Compound; Space group; Method; Remark; Cell volume per atom [Å³/atom]
AsBa3Na3Sb2; P-62m, #189; GGA-PBEsol; -; 32.8
F4NiSr; Cmc2_1, #36; r²SCAN; not the ground state; 13.4
Ge2O8SiSn; P2/m, #10; GGA-PBEsol; -; 9.7
Sc8Sn3GeN2; Amm2; r²SCAN; -; 19.9
IrScYZn; F-43m, #216; GGA-PBEsol; -; 18.7
AlBN2; Pc, #7; HSE; -; 8.9
Sr4SSe3; P2/c; GGA-PBEsol; -; 28.9
La5S2Se2Tl; Cm, #8; r²SCAN; -; 28.7